DLPNO-CCSD(T)/CBS//B3LYP-D4 plus ωB97M-V/SMD solvation predicts that the aqueous Si(SiH₃)₃–Cl + F⁻ reaction (Si–Cl scission, cluster model of Si after halogen etching) (extra explicit waters: 2, etchant: 1 M, mechanism: associative) (remark: this method missed its lab check; rough, as its top isn't a saddle) has a Gibbs free energy barrier at 25 °C (largest rise from the reactants or any preceding minimum) of 33.2 kJ mol⁻¹ and a log₁₀(k_TST/s⁻¹) per bond (25 °C, [etchant] = 1 M) of 7.0.